Simulation summary

At the r2SCAN on r2SCAN+rVV10 geometries level, a surface Pd atom (bonded to 9 Pd, and to C of the adsorbate; 0.2 Å above the adsorbate-free surface's top heavy atom; one of 2 alike) beside reacted GaEt3 (split into C2H5Ga (on Pd) and 2 × C2H5 (on Pd)) on pristine Pd(111) (surface coverage 0.95 nm⁻²) (remark: other products may be lower) shows an atoms-in-molecules (AIM) charge on Pd in the ground state of 0.07 e and a final-state Bader charge of Pd, including the core-hole charge of 0.21 e.
According to r²SCAN, a palladium substitutional on tungsten in WN in Pm$\bar{3}$m has a q$_{Bader}$(Pd) of 0.37 e, a local magnetic moment on Pd of 0.21 Bohr magnetons, a relaxation volume ΔV$_{rel}$ of 0.8 Å^3 and a shortest palladium-nitrogen distance of 2.11 angstrom.
According to r²SCAN, the palladium interstitial in WSi$_{2}$ in I4/mmm has a q$_{Bader}$(Pd) of -2.50 e, a local magnetic moment on Pd of 0 Bohr magnetons, a relaxation volume ΔV$_{rel}$ of 25.1 Å^3, a shortest palladium-silicon distance of 2.16 angstrom and a shortest palladium-tungsten distance of 2.66 angstrom.
At the r²SCAN level, Pd migration by the interstitial mechanism in Ni3Si in Pm-3m shows a QTAIM (Bader) net atomic charge of Pd at the saddle point of -1.01 e, a transition-state palladium magnetic moment of 0.09 Bohr magnetons, a relaxation volume ΔV$_{rel}$ at the transition state of 27.5 Å^3, a nearest palladium-nickel distance at the transition state of 2.21 angstrom and a nearest palladium-silicon distance at the transition state of 2.23 angstrom.